Calculated properties

Crystal  Symmetry  Theory  ΔH_f [eV/atom]
Li2ZnSi  P63/mmc  r2SCAN+rVV10  -0.31
AuCl2  P-1, No. 2  rev-vdW-DF2  -0.37